Computed values

compound; case; functional; remark; result
α-cristobalite SiO2(101) with 4.9 single silanols per nm²; band of the antisymmetric C-H stretch of CH3 bonded to C (4 modes per cell) at the reacting site after the step O-SiMe3* + AlMe2(OiPr) → O-AlMe(OiPr)* + SiMe4 (earlier: SiMe3(NMe2) binds at O-H and loses NMe2 as HNMe2), 1.6 nm² cell; rev-vdW-DF2; "such values missed their lab check in r2SCAN+rVV10; the product may have lower forms"; intensity-weighted harmonic frequency ΣI_iω_i/ΣI_i 3013 cm^-1
hydroxylated m-HfO₂(1̄11) with 2.3 terminal and 2.3 bridging OH groups per nm²; "band of the O-H stretch of hydrogen-bonded OH bonded to two Hf (the highest in wavenumber of 3 such; one mode per cell) at the reacting site after the step O-H* + TaCl5 → O-TaCl4* + HCl, in-plane cell area of 1.3 nm²"; r2SCAN+rVV10; "such values missed their lab check in r2SCAN+rVV10; the product may have lower forms"; "harmonic normal-mode frequency 3390 cm^-1; harmonic vibrational frequency upon H-to-D isotopic substitution 2470 cm^-1"